First-principles data

| Crystal | Symmetry | Functional | Result | observed |
|---|---|---|---|---|
| MnF₂ | No. 227 | r²SCAN+U | density 1.60 g/cm³; energy above competing phases 234 meV/atom | MnF2 (P42/mnm): density = 3.98 g/cm³ (single crystal) |
| BeCl₂ | No. 199 | r²SCAN | energy of formation -1.63 eV per atom | BeCl2 (α): formation enthalpy = -490 kJ/mol (single crystal, 298 K) |
| AmTe | Fm-3m | r²SCAN+rVV10 | largest atomic moment 6.62 μB; magnetisation 1.23 T; size of the spin polarisation at Fermi level 82 %; lead of parallel spins over the best other order 45 meV per magnetic atom | - |
| La2O2S | I4/mmm | PBE | net moment 0.00 μB per atom | - |